melt-quenched amorphous InGaZnO4 (quench rate 3 K/ps), Zn atom (bonded to 5 O; 3.35 Å from the defect) at an O vacancy holding one H (charge -1; as H on metal; the missing O was bonded to 2 In and 1 Ga; nearest metals Ga at 1.7 Å, In at 1.8 Å, In at 2.2 Å, Ga at 3.3 Å and Zn at 3.5 Å)
functional: HSE06 on r²SCAN geometries
remark: such values missed their lab check; a learned potential made the glass; it may ionize in a larger cell; metals trap two of the electrons, and in HSE06 such forms are almost never as stable as charge +1
quadrupole coupling C_Q of ⁶⁷Zn: -19.3 MHz